Computed values

Zr₄CuN₂ (Cmcm, #63), Niᵢ defect
functional: r²SCAN
binding energy of one added Ni atom: -2.52 eV
volume that one added Ni atom takes up: 13.0 Å³
change of the cell's net moment with one Ni atom added: 0.00 μB

HgCd2O3 (R-3m), interstitial Ni
functional: r²SCAN
remark: may include the filling of a band
binding energy of one added Ni atom: -1.39 eV

Hf₆C₅ (C2/m, #12), Niᵢ defect
functional: r²SCAN
binding energy of one added Ni atom: -2.05 eV
volume that one added Ni atom takes up: 9.7 Å³
change of the cell's net moment with one Ni atom added: 0.00 μB

Mg₂Sn₂As₃P (C2, #5), Niᵢ defect
functional: r2SCAN+rVV10
binding energy of one added Ni atom: -1.03 eV
volume that one added Ni atom takes up: 4.6 Å³
change of the cell's net moment with one Ni atom added: 0.00 μB

α-NiS (P63/mmc), interstitial Ni
functional: r²SCAN
binding energy of one added Ni atom: -1.83 eV
volume that one added Ni atom takes up: 13.0 Å³
change of the cell's net moment with one Ni atom added: 0.00 μB

Zr4N3 (C2/m), interstitial Ni
functional: r²SCAN
binding energy of one added Ni atom: -1.27 eV
volume that one added Ni atom takes up: 11.1 Å³
change of the cell's net moment with one Ni atom added: 0.00 μB

HoNi₂Al₅ (Immm, #71), Niᵢ defect
functional: r²SCAN
remark: 4f moments left out
binding energy of one added Ni atom: -0.40 eV
volume that one added Ni atom takes up: 10.9 Å³
change of the cell's net moment with one Ni atom added: 0.00 μB

Ni₂GeSi (P2₁/m, #11), Niᵢ defect
functional: r²SCAN
binding energy of one added Ni atom: -0.57 eV
volume that one added Ni atom takes up: 13.5 Å³
change of the cell's net moment with one Ni atom added: 0.00 μB

MgSi (P2₁/m, #11), Niᵢ defect
functional: r²SCAN
binding energy of one added Ni atom: 0.47 eV
volume that one added Ni atom takes up: 10.0 Å³
change of the cell's net moment with one Ni atom added: 0.00 μB

Sc₄HfN₅ (Immm, #71), Niᵢ defect
functional: r²SCAN
binding energy of one added Ni atom: -5.49 eV
volume that one added Ni atom takes up: 13.9 Å³
change of the cell's net moment with one Ni atom added: 0.00 μB

InAlO₂ (R-3m, #166), Niᵢ defect
functional: GGA-PBEsol
remark: may include the filling of a band
binding energy of one added Ni atom: -2.16 eV

ScTi₂Al₅ (I4/mmm, #139), Niᵢ defect
functional: revTPSS
binding energy of one added Ni atom: 0.10 eV
volume that one added Ni atom takes up: 12.3 Å³
change of the cell's net moment with one Ni atom added: 0.00 μB